DFT results

r²SCAN+rVV10 gives TiO2 (α-PbO2 prototype, 16 f.u.) with 1 Y-for-Ti and 1 V-for-Ti substitutions (minimum-energy configuration among those examined, symmetry P1, at zero applied stress) (remark: not checked against measurements; the α-PbO2-type cell's phonons weren't tested) an average Y bond length of 2.200 Å, an effective coordination number (ECN) of yttrium of 5.8, an average Ti bond length of 1.939 Å, an effective coordination number (ECN) of titanium of 5.4, an average V bond length of 1.785 Å and an effective coordination number (ECN) of vanadium of 4.4. r²SCAN+rVV10 predicts that HfO2 (polar orthorhombic Pca2₁) doped with Y on 6.25% of the cation sublattice and charge-balanced by vacancies on 1.56% of O sites ((111) film, -3% epitaxial strain, one Hf30Y2O63 SQS supercell) has an average bond length of Y of 2.230 Å.